Calculated properties

crystal; case; method; remark; adsorption energy (negative if bound) [eV]
HCl adsorbed on amorphous SiO2 with 4.1 OH per nm²; coverage 0.69 per nm², intact; r²SCAN+rVV10; "this method missed its lab check; one small patch, and a learned potential made the glass; the surface is metastable, as it has a lower form"; -0.52